With GGA-PBEsol, we obtain for Ti2LaB2 in I4/mmm, No. 139 an average DOS within approximately ±0.2 eV of the Fermi level of 0.802 states/eV per atom.
Calculations on AgScSrSSe2 in Cmcm, No. 63 with r²SCAN yield a formation energy from the elements of -1.66 eV per atom.
With GGA-PBEsol, we obtain for Nb3GaC2 in P63/mmc an average DOS within approximately ±0.4 eV of the Fermi level of 0.317 states/eV per atom.
With mBEEF, we obtain for TiV2Se4Te2 in P-6m2, No. 187 a magnetic moment per atom of 0.34 μB/atom.
With DD-RSH-CAM, we obtain for C2H8MgN2O4Te2 in P21/c (at 8 GPa) a calculated band gap of 3.91 eV.
Calculations on TiIn2RbCl6 in R3, No. 146 (+1.5% (0001) biaxial strain, out-of-plane dimension fixed) with MS-B86bl yield a magnetic moment per atom of 0.10 μB/atom.
With WC, we obtain for MgZrCo2 in Fm-3m a calculated band gap of 0.00 eV.
With GGA-PBEsol, we obtain for Al2Co4TiTa in P4/mmm, No. 123 a magnetic moment per atom of 0.36 μB/atom.
Calculations on AlGeTaO6 in P42nm, No. 102 (+3% [001] uniaxial strain, lateral dimensions fixed) with PET-OMat-S+D3(BJ) (machine-learned potential) yield an E(ε) − E(0) of 12.81 meV per atom and a σ (uniaxial, tension positive) of 13.01 GPa.
With rMS-RPBEl, we obtain for CeZnCd in P-62m a calculated band gap of 0.00 eV.
Calculations on AuSbAs in P213 (at 2 GPa) with r²SCAN yield an average DOS within approximately ±0.4 eV of the Fermi level of 0.379 states/eV per atom.
With HSE06, we obtain for Pd4CoFeSi10 in C2/m, No. 12 (remark: doubtful: it includes the strain energy of another functional's geometry) a formation energy from the elements of -0.05 eV per atom.
Calculations on Co4P4Se3S in R3, No. 146 (under biaxial strain of +1% in the (11-20) plane) with GGA-PBEsol yield a V/N of 14.0 Å3/atom.
With r²SCAN, we obtain for PdHf2N in Cmcm, No. 63 ([100] axis strained uniaxially by +1%) an average DOS within approximately ±0.2 eV of the Fermi level of 0.594 states/eV per atom, an E(ε) − E(0) of 0.992 meV per atom and a σ (uniaxial, tension positive) of 2.274 GPa.
With r²SCAN, we obtain for AlFeRuMn in F-43m, No. 216 (remark: not the ground state; doubtful) a c11 of 33.02 GPa, a c12 of 305.2 GPa and a c44 of -40.42 GPa.
Calculations on FeIrLaB2 in I-4m2, No. 119 (in the ScIrFeB2 lattice) with r²SCAN yield an average DOS within approximately ±0.2 eV of the Fermi level of 0.626 states/eV per atom.
With r²SCAN, we obtain for bcc silver (+3.6% [001] uniaxial strain, lateral dimensions fixed) an average DOS within approximately ±0.2 eV of the Fermi level of 0.272 states/eV per atom, an avg. Fermi velocity vF of 14.47 10⁵ m/s, an E(ε) − E(0) of 4.078 meV per atom and a σ (uniaxial, tension positive) of 2.641 GPa.
With GGA-PBEsol, we obtain for RbInAsH in P63mc a c33 of 35.66 GPa, a c44 of 19.40 GPa, a νH of 0.237, a polycrystalline longitudinal sound velocity of 3.494 km s⁻¹, a polycrystalline transverse sound velocity of 2.051 km s⁻¹ and an elastic-constant Debye temperature TD of 229.6 K.
Calculations on Cu3RuNi in Imm2, No. 44 (shear strain of +1.12% between the [010] and [100] directions) with HISS yield a calculated band gap of 0.00 eV.
Calculations on InGaAl8As4P6 in Pm (-0.75% biaxial strain in the (001) plane) with GW (G0W0 from PBEsol) yield a calculated smallest direct gap of 1.829 eV.
With r²SCAN, we obtain for Al3PtRu2 in P4/mmm, No. 123 (at a pressure of 20 GPa) an average DOS within approximately ±0.2 eV of the Fermi level of 0.390 states/eV per atom.
With evGW@r2SCAN, we obtain for S in P3221 (+3% biaxial strain in the (11-20) plane) a calculated band gap of 4.32 eV. As measured, unstrained S (orthorhombic, Fddd) has a band gap of 2.6 eV.
Calculations on Mg2Pu in Fd-3m, No. 227 with PET-OMat-S (machine-learned potential) yield a bulk modulus of 37 GPa.
Calculations on Cu4RuTa in F-43m, No. 216 with SCAN+rVV10 yield an average DOS within approximately ±0.2 eV of the Fermi level of 0.566 states/eV per atom.